Compound & Symmetry & Case & Theory & Density of states within about 0.4 eV of the Fermi level [states/eV per atom] \\
\hline
BaAg$_{4}$As$_{2}$ & P4$_{2}$/mnm & substitutional sulfur impurity at the arsenic site (SAs), 1 out of 8 & DFT (r2SCAN) & 0.198 \\
Hf$_{2}$Ti$_{2}$Se$_{7}$Te & - & neutral titanium vacancy (VTi) (next to 5 Se and 1 Te) in a sheet, supercell of 36 atoms & r2SCAN+SOC & 0.124 \\